[RPBE] AlN (P63mc), ordered alloy with In on 1 of 8 Al sites, wurtzite structure, neutral Al7InN8 cell of symmetry P3m1, in tension along [0001], other stresses relaxed (remark: not checked against measurements; earlier instabilities weren't tested): ideal tensile strength σ_ideal at the first Cauchy stress maximum = 29.9 GPa, engineering tensile strain at peak stress = 12.5 %, change in ideal tensile strength relative to the pure host = -15.7 %